| crystal | symmetry | case | functional | remark | result |
|---|---|---|---|---|---|
| diamond cubic Si | Fd-3m | In on Si's site next to interstitial C, charge -1 | DFT (r2SCAN) | such values missed their lab check; one k-point can split like atoms by about 0.3 eV; the frozen core may make Si's shifts 10 to 20% too large | initial-state Si 2p binding-energy shift from the perfect crystal (one atom 3.7 Å from the defect's centre) -0.50 eV; initial-state Si 2p binding-energy shift from the perfect crystal (mean over 2 atoms 4.0 Å from the defect's centre) -0.43 eV; initial-state Si 2p binding-energy shift from the perfect crystal (one atom 4.1 Å from the defect's centre) -0.36 eV; initial-state Si 2p binding-energy shift from the perfect crystal (mean over 2 atoms 4.4 Å from the defect's centre) -0.27 eV; initial-state Si 2p binding-energy shift from the perfect crystal (mean over 2 atoms 4.7 Å from the defect's centre) -0.46 eV |
| 4H-SiC | P63mc | Si on C's site next to a vacancy of C, 4H polytype, charge 0, on the C site with 4 Si at 1.89 Å and the C site with 4 Si at 1.88 to 1.90 Å | DFT (r2SCAN) | such values missed their lab check; the frozen core may make Si's shifts 10 to 20% too large | initial-state Si 2p binding-energy shift from the perfect crystal (one atom 1.4 Å from the defect's centre, the lower in value of 2 sorts there) -2.34 eV; initial-state Si 2p binding-energy shift from the perfect crystal (one atom 1.4 Å from the defect's centre, the higher in value of 2 sorts there) -0.52 eV; initial-state Si 2p binding-energy shift from the perfect crystal (mean over 2 atoms 2.3 Å from the defect's centre) 0.22 eV; initial-state Si 2p binding-energy shift from the perfect crystal (mean over 2 atoms 2.7 Å from the defect's centre) -0.54 eV; initial-state Si 2p binding-energy shift from the perfect crystal (one atom 3.1 Å from the defect's centre) 0.16 eV; initial-state Si 2p binding-energy shift from the perfect crystal (one atom 3.5 Å from the defect's centre) -0.38 eV |